C_O + H near the interface of amorphous SiO2 on amorphous InGaZnO4, within non-crystalline InGaZnO4, 2.5 Å from interface no. 2 | HSE (remark: one site in one model; a metastable level; the glass itself may hold the carrier; the passivant doesn't stay bonded at the defect; includes a wider rearrangement of the stack; an unsure charge correction; its depth differs with its charge; this method missed its lab check) | Fermi level above the amorphous InGaZnO4 VBM at which charge states +6 and +5 have equal formation energy: 2.14 eV